Calculated properties

When RbSrBi (space group P4/nmm) is calculated with DFT (r2SCAN), the electronic permittivity by r2SCAN is 6.00.